According to r²SCAN, Y5AuAl4 (P4/mmm) has a bulk modulus of 70 GPa.
According to r²SCAN, orthorhombic BiCu3S3 (P212121) has a V_zz(Bi) of -34.6 ×10²¹ V/m², an EFG asymmetry parameter η at the Bi site of 0.03, a Bi NQCC (absolute value) of 353 MHz and a highest nuclear quadrupole resonance frequency of bismuth of 58.8 MHz.
At the r2SCAN+U level, knebelite (MnFeSiO4) shows an electron m* (∥ b) of 1.1 m0, a c-axis electron effective mass of 1.9 m0 and an electron effective mass m_e* along the a direction of 3.7 m0.
According to r²SCAN, Ag2V2O7 (C2/m) has a mean Bader basin volume V_Bader of Ag of 16.2 Å³, a mean Bader basin volume V_Bader of V of 7.5 Å³ and a mean Bader basin volume V_Bader of O of 14.8 Å³.
At the r²SCAN level, tetragonal Ba5Au2Ga (I4/mcm) shows a V_zz(Ga) of 0.42 ×10²¹ V/m², an EFG asymmetry parameter η at the Ga site of 0.00, a Ga NQCC (absolute value) of 1.75 MHz and a highest nuclear quadrupole resonance frequency of gallium of 0.875 MHz.
According to r2SCAN+rVV10, monoclinic Tl2ZrSe3 (P21/m) has a hole effective mass at 24° from the a axis of 0.15 m0, an effective mass of holes in the b direction of 0.68 m0 and a hole effective mass along a direction 9° from [101] of 0.97 m0.
At the r²SCAN level, tetragonal Na2MgPdH6 (P4/mmm) shows a mean Bader basin volume V_Bader of Na of 9.0 Å³, a mean Bader basin volume V_Bader of Mg of 5.8 Å³, a mean Bader basin volume V_Bader of Pd of 19.6 Å³ and a mean Bader basin volume V_Bader of H of 9.8 Å³.
According to r2SCAN+rVV10, Sr3Pd2Sb4 (C2/m) has a volume of 28.4 A^3/atom.
According to r²SCAN, triclinic Ta7Nb2Pd (P-1) has a Drude plasma frequency of 4.93 eV, an rms band velocity at the Fermi level of 4.19 ×10⁵ m/s, a product of electrical resistivity ρ and carrier mean free path λ of 9.08 ×10⁻¹⁶ Ω m², a plasma frequency along the direction where it is lowest of 3.68 eV, a ħω_p (max) of 6.24 eV and a ρλ along the most favorable axis of 5.76 ×10⁻¹⁶ Ω m².
According to r²SCAN, hexagonal Mg14GaSb (P-6m2) has a Sb NQCC (absolute value) of 106 MHz and a highest nuclear quadrupole resonance frequency of antimony of 31.7 MHz.
At the r²SCAN level, tetragonal ScHfRu2 (P4/mmm) shows a Hf NQCC (absolute value) of 185 MHz, a highest nuclear quadrupole resonance frequency of hafnium of 39.6 MHz, a V_zz(Ru) of -0.11 ×10²¹ V/m², an EFG asymmetry parameter η at the Ru site of 0.00, a Ru NQCC (absolute value) of 1.18 MHz and a highest nuclear quadrupole resonance frequency of ruthenium of 0.355 MHz.
According to r²SCAN, Sn2(OH)2Cl6·5H2O (C2/c) has an electronic band gap at the r2SCAN level without SOC of 4.07 eV.
According to r2SCAN+rVV10, NaCl-type yttrium antimonide (remark: metallic, and in good metals electrons carry most of the heat) has a r²SCAN Wiedemann-Franz electronic thermal conductivity κ_el at 300 K of 30 W/mK, a Pugh's ratio B/G of 1.60, a P-wave velocity V_P of 4.52 km/s, a S-wave velocity V_S of 2.64 km/s, an average speed of sound of 2.93 km/s, a Debye temperature T_D of 282 K and a lower limit of lattice thermal conductivity of 0.57 W/mK.
At the r²SCAN level, monoclinic Zr6Ga2C (P21/c) shows a shear elastic modulus of 53.4 GPa, a Young modulus of 137 GPa, a Poisson ratio of 0.29, a crystal density of 6.50 g/cm^3, a bulk modulus (K) of 106 GPa and an A^U of 0.25.
According to r2SCAN+U, rhombohedral Ni2ScTaO6 (R3) has a Pugh's ratio B/G of 2.29, a P-wave velocity V_P of 6.73 km/s, a S-wave velocity V_S of 3.53 km/s, an average speed of sound of 3.95 km/s, a Debye temperature T_D of 531 K and a lower limit of lattice thermal conductivity of 1.6 W/mK.
According to r²SCAN, monoclinic VW3P8 (Cm) has a volume of 14.5 A^3/atom.
According to r2SCAN+rVV10, hexagonal Ni3GaTe2 (P63/mmc) has a Ni 3d projected DOS at the Fermi level (states/eV per Ni atom) of 0.73, a Ga 4s projected DOS at the Fermi level (states/eV per Ga atom) of 0.058, a Ga 4p projected DOS at the Fermi level (states/eV per Ga atom) of 0.16, a Te 5s projected DOS at the Fermi level (states/eV per Te atom) of 0.017 and a Te 5p projected DOS at the Fermi level (states/eV per Te atom) of 0.55.
At the r²SCAN level, cubic Sc2AuIn (Fm-3m) shows a n(Sc 3d) per atom summed over filled states of 1.8, an occupied Sc 3d band center relative to the Fermi level of -2.09 eV, a n(Au 5d) per atom summed over filled states of 9.6, an occupied Au 5d band center relative to the Fermi level of -5.02 eV, a n(In 5s) per atom summed over filled states of 1.3 and an occupied In 5s band center relative to the Fermi level of -6.11 eV.
At the r²SCAN level, HfRhPdSn (F-43m) shows a d_NN(Hf–Rh) of 2.82 Å, a d_NN(Pd–Sn) of 2.82 Å and a d_NN(Rh–Sn) of 2.82 Å.
According to r2SCAN+U, CsCdUI6 (P312) has an absolute value of the spin moment μ_S at the U site (SOC included) of 2.75 μB and a net spin moment μ_S from a spin-orbit calculation of 2.90 μB per formula unit.
At the r²SCAN level, ScFeGa2 (Pnma) shows a n(Ga 4p) per atom summed over filled states of 2.5 and an occupied Ga 4p band center relative to the Fermi level of -3.19 eV.
At the r2SCAN+rVV10 shifted to the HSE06 gap level, triclinic C6H28As4N2O20Zn4 (P-1) shows a RI at 589 nm (11° from the c axis) of 1.65, a n (λ = 589 nm, E at 34° to b) of 1.66 and an index of refraction at 589 nm along a principal axis tilted 18° from a of 1.69.
At the r²SCAN level, trigonal TiCr3Ga2C2 (P3m1) shows a net spin moment of 0.00 μ_B/atom.
At the r²SCAN level, Y2FeNi (Amm2) shows a volume of 21.3 A^3/atom.
According to r²SCAN, strontianite (SrCO3) (Pnma) has a m*_DOS (electrons) of 1.0 m0, a N_C (300 K) of 2.6e+19 cm⁻³, a gap to the next-higher conduction band of 0.64 eV, a hole effective mass of 2.4 m0, a density of states effective mass of holes of 5.7 m0 and a N_v at 300 K of 3.4e+20 cm⁻³.
According to r²SCAN, tetragonal Ag5Au4Ge (P4/mmm) has an E_form of 0.00 eV per atom.
At the r²SCAN level, 193Ir Mössbauer spectroscopy of hexagonal HfIrGe (P-62m) shows a δ(Ir) relative to metallic Ir of -0.28 mm/s.
According to r²SCAN, Ni7AlAs2Te2 (I4/mmm) has a Ni 3d projected DOS at the Fermi level (states/eV per Ni atom) of 0.28, an Al 3p projected DOS at the Fermi level (states/eV per Al atom) of 0.11, an As 4s projected DOS at the Fermi level (states/eV per As atom) of 0.013, an As 4p projected DOS at the Fermi level (states/eV per As atom) of 0.24, a Te 5s projected DOS at the Fermi level (states/eV per Te atom) of 0.031 and a Te 5p projected DOS at the Fermi level (states/eV per Te atom) of 0.46.
According to r²SCAN, orthorhombic SrMgSi (Pnma) has a stiffness coefficient c11 of 106 GPa, a stiffness coefficient c12 of 18.0 GPa, a stiffness coefficient c13 of 21.4 GPa, a stiffness coefficient c22 of 105 GPa, a stiffness coefficient c23 of 36.6 GPa and a stiffness coefficient c33 of 59.4 GPa.
According to r²SCAN, Y5AgZn4 (P4/mmm) has a CIELAB lightness L* of 75, a CIELAB a* of -1, a CIELAB b* (+ yellow, − blue) of 2 and a CIE 1976 a,b chroma of 2.
At the r²SCAN level, Ca2GaAl2 (C2/m) shows an average interband ε₂ between 800 and 2500 nm of 25.
According to r²SCAN, RuIr6Cu (P4/mmm) has an E_form of 0.04 eV per atom.